Simulation summary

monoclinic HfO2, Lu dopant on a Hf site adjacent to interstitial Cu; DFT (r2SCAN); metastable transition level above valence band (0/-1): 4.32 eV; metastable transition level above valence band (-1/-2): 4.06 eV